We ran transition-state theory on optB88-vdW//r2SCAN+rVV10 on H2 adsorbed on β-Si3N4(0001) with 6.0 OH and 6.0 NH per nm², carrying the product of O-H* + MoCp2H2 → O-MoH(C5H5)2* + H2 (A = 1.50 nm² per cell) (remark: not checked against measurements; the slab has a lower form) and found that its activation energy for molecular desorption from the Arrhenius equation at 250 °C is 0.01 eV, its log10[k_des,mol (s⁻¹)] at 150 °C is 12.4, its log10[k_des,mol (s⁻¹)] at 250 °C is 12.4, its log10[k_des,mol (s⁻¹)] at 350 °C is 12.4 and its log10[k_des,mol (s⁻¹)] at 450 °C is 12.4.

We ran r2SCAN+rVV10 on the reaction MoO2Cl2 → MoO2Cl* + Cl* at a full inhibitor layer of butanethiol (bound by BuSH + OH* → C4H9S* + H2O; 5.7 per nm²), less one molecule per cell, on OH-covered wurtzite CoO(0001) (5.7 bridging OH/nm²) as a model for the native oxide on Co (A = 1.40 nm² per cell) (remark: not checked against measurements; a product has no bond to the surface, and might desorb; a surface atom is drawn up, over an unknown barrier) and found that its E(adsorbed products) − E(separated reactants) is -1.06 eV.